MoMgN2 [#194] / r2SCAN / effective mass of electrons 0.61 m_0
PtSnO4 [#109], F-on-O substitution (F_{O}) (next to 1 Pt and 2 Sn), 1 out of 16 / r2SCAN (remark: doubtful: two programs disagree under PBEsol) / net spin magnetisation per cell 1 μ_B / maximum site-projected spin moment 0.531 μ_B